Simulation summary

At the ωB97M-V//ωB97X-D3(BJ) level, the gas-phase dissociative ionization e⁻ + ZrCl3(NEtMe) → ZrCl3⁺ + NEtMe + 2 e⁻ (remark: not checked against measurements) shows an E_th (thermochemical, 0 K) of 11.72 eV.
At the B2GP-PLYP-D3(BJ)//ωB97X-D3(BJ) level, dissociative ionization of gaseous MoS by electron impact to form Mo⁺ + S + 2 e⁻ (remark: not checked against measurements) shows an E_th (thermochemical, 0 K) of 10.74 eV.
At the r²SCAN-D4//ωB97X-D3(BJ) level, the gas-phase dissociative electron attachment e⁻ + SnHF → SnF + H⁻ (remark: not checked against measurements) shows an E_th (thermochemical, 0 K) of 1.82 eV.
According to PBE0-D3(BJ)//ωB97X-D3(BJ), the reaction AlH2(NH2)(g) + e⁻ → AlH(NH2)⁻(g) + H(g) (remark: not checked against measurements) has an E_th (thermochemical, 0 K) of 2.57 eV.
At the r²SCAN-D4//ωB97X-D3(BJ) level, the formation of the CO⁺/Pt(C2H4)(CO)2⁻ ion pair in electron collisions with free Pt(C2H4)(CO)3 molecules (remark: not checked against measurements) shows an E_th (thermochemical, 0 K) of 13.60 eV.
At the PBE0-D3(BJ)//ωB97X-D3(BJ) level, the gas-phase electron–CHF2Br collision process yielding the CHF2⁺ fragment ion, a neutral Br atom and 2 free electrons shows an E_th (thermochemical, 0 K) of 11.69 eV.
According to B2GP-PLYP-D3(BJ)//ωB97X-D3(BJ), the gas-phase dissociative electron attachment e⁻ + InMe2(O2CH) → InMe(O2CH) + CH3⁻ (remark: not checked against measurements) has an E_th (thermochemical, 0 K) of 2.77 eV.
According to PBE0-D3(BJ)//ωB97X-D3(BJ), the reaction CuCl2(g) + e⁻ → CuCl⁻(g) + Cl(g) (remark: not checked against measurements; the double hybrid and the other functionals disagree) has an E_th (thermochemical, 0 K) of 1.36 eV.
At the B2GP-PLYP-D3(BJ)//ωB97X-D3(BJ) level, Cl⁻ formation from gaseous CH2ClI by electron-induced ion-pair dissociation, leaving CH2I⁺ (remark: not checked against measurements) shows an E_th (thermochemical, 0 K) of 8.07 eV.
At the ωB97M-V//ωB97X-D3(BJ) level, the gas-phase dissociative ionization e⁻ + MoO2Cl(NEtMe) → MoOCl(NEtMe) + O⁺ + 2 e⁻ (remark: not checked against measurements; a ground state's spin is unsure) shows an E_th (thermochemical, 0 K) of 20.04 eV.
According to PBE0-D3(BJ)//ωB97X-D3(BJ), F⁻ formation from gaseous FeOF2 by electron-induced ion-pair dissociation, leaving FeOF⁺ (remark: not checked against measurements; a ground state's spin is unsure) has an E_th (thermochemical, 0 K) of 10.95 eV.
At the PBE0-D3(BJ)//ωB97X-D3(BJ) level, the gas-phase dissociative electron attachment e⁻ + MgCl(OSiMe3) → MgCl⁻ + OSiMe3 (remark: not checked against measurements) shows an E_th (thermochemical, 0 K) of 3.15 eV.
According to CCSD(T)//ωB97X-D3(BJ), the gas-phase dissociative ionization e⁻ + MgCl(OH) → MgCl + OH⁺ + 2 e⁻ (remark: not checked against measurements) has an E_th (thermochemical, 0 K) of 17.64 eV.
According to PBE0-D3(BJ)//ωB97X-D3(BJ), the gas-phase dissociative ionization e⁻ + AlMe2(NH3) → AlMe2⁺ + NH3 + 2 e⁻ (remark: not checked against measurements) has an E_th (thermochemical, 0 K) of 7.06 eV.
At the B2GP-PLYP-D3(BJ)//ωB97X-D3(BJ) level, the gas-phase ion-pair formation e⁻ + Nb(vinyl)F4 → Nb(vinyl)F3⁺ (rearranged) + F⁻ + e⁻ (remark: not checked against measurements) shows an E_th (thermochemical, 0 K) of 9.36 eV.
According to r²SCAN-D4//ωB97X-D3(BJ), H⁻ formation from gaseous SnH2(OH)2 by electron-induced ion-pair dissociation, leaving SnH(OH)2⁺ (remark: not checked against measurements) has an E_th (thermochemical, 0 K) of 9.98 eV.
At the ωB97M-V//ωB97X-D3(BJ) level, dissociative ionization of gaseous LaCl by electron impact to form La⁺ + Cl + 2 e⁻ (remark: not checked against measurements; a ground state's spin is unsure; spin-contaminated; an atom's spin-orbit lowering may be too small) shows an E_th (thermochemical, 0 K) of 10.61 eV.
According to B2GP-PLYP-D3(BJ)//ωB97X-D3(BJ), the gas-phase dissociative electron attachment e⁻ + GeH2(OMe)2 → GeH2(OMe) + OCH3⁻ (remark: not checked against measurements) has an E_th (thermochemical, 0 K) of 2.43 eV.
According to CCSD(T)//ωB97X-D3(BJ), the gas-phase dissociative electron attachment e⁻ + LuMe2 → LuMe + CH3⁻ (remark: not checked against measurements) has an E_th (thermochemical, 0 K) of 1.91 eV.
According to PBE0-D3(BJ)//ωB97X-D3(BJ), dissociative electron attachment to gas-phase ZrF3(OH) producing ZrF3⁻ and OH (remark: not checked against measurements) has an E_th (thermochemical, 0 K) of 4.49 eV.
At the ωB97M-V//ωB97X-D3(BJ) level, the gas-phase dissociative ionization e⁻ + CH2FCl → CHFCl + H⁺ + 2 e⁻ shows an E_th (thermochemical, 0 K) of 17.64 eV.
According to B2GP-PLYP-D3(BJ)//ωB97X-D3(BJ), the gas-phase dissociative electron attachment e⁻ + WSCl3 → WSCl2⁻ + Cl (remark: not checked against measurements; a ground state's spin is unsure) has an E_th (thermochemical, 0 K) of 1.96 eV.
According to PBE0-D3(BJ)//ωB97X-D3(BJ), the gas-phase dissociative electron attachment e⁻ + Mo(MeCp)(CO)(NO) → Mo(MeCp)(CO) + NO⁻ (remark: not checked against measurements; a ground state's spin is unsure) has an E_th (thermochemical, 0 K) of 3.15 eV.
At the r²SCAN-D4//ωB97X-D3(BJ) level, the electron-attachment-induced cleavage of vapor-phase InOCl into neutral InCl and the atomic oxygen anion (remark: not checked against measurements) shows an E_th (thermochemical, 0 K) of 0.88 eV.
According to B2GP-PLYP-D3(BJ)//ωB97X-D3(BJ), the gas-phase dissociative ionization e⁻ + NEtMe → C2H5 + NMe⁺ (rearranged) + 2 e⁻ (parent molecule: ethylmethylaminyl radical) (remark: not checked against measurements) has an E_th (thermochemical, 0 K) of 10.62 eV.
At the B2GP-PLYP-D3(BJ)//ωB97X-D3(BJ) level, the gas-phase dissociative electron attachment e⁻ + YCl3(SMe2) → YCl2(SMe2)⁻ (as loosely held pieces) + Cl (remark: not checked against measurements; a ground state's spin is unsure) shows an E_th (thermochemical, 0 K) of 4.89 eV.
According to r²SCAN-D4//ωB97X-D3(BJ), the electron-induced gas-phase heterolytic cleavage of AlH2(NiPr2) to AlH2⁻ and NiPr2⁺ with rearrangement of the cation (remark: not checked against measurements) has an E_th (thermochemical, 0 K) of 8.00 eV.
At the r²SCAN-D4//ωB97X-D3(BJ) level, the reaction ZrI(g) + e⁻ → Zr⁺(g) + I⁻(g) + e⁻ (remark: not checked against measurements; a ground state's spin is unsure; an atom's spin-orbit lowering may be too small) shows an E_th (thermochemical, 0 K) of 7.02 eV.
At the B2GP-PLYP-D3(BJ)//ωB97X-D3(BJ) level, the gas-phase dissociative electron attachment e⁻ + dmae → (CH3)2NCH2CH2 + O⁻ (parent molecule: 2-dimethylaminoethoxyl radical) (remark: not checked against measurements) shows an E_th (thermochemical, 0 K) of 2.44 eV.
According to PBE0-D3(BJ)//ωB97X-D3(BJ), the gas-phase ion-pair formation e⁻ + AlF3(OMe2) → AlF2(OMe2)⁺ + F⁻ + e⁻ (remark: not checked against measurements) has an E_th (thermochemical, 0 K) of 9.77 eV.
At the B2GP-PLYP-D3(BJ)//ωB97X-D3(BJ) level, dissociative electron attachment to gas-phase ZnH(NH2) producing ZnH⁻ and NH2 (remark: not checked against measurements) shows an E_th (thermochemical, 0 K) of 2.88 eV.
At the ωB97M-V//ωB97X-D3(BJ) level, the gas-phase dissociative ionization e⁻ + BMe(OMe) → BMe + OCH3⁺ (rearranged) + 2 e⁻ (remark: not checked against measurements) shows an E_th (thermochemical, 0 K) of 11.71 eV.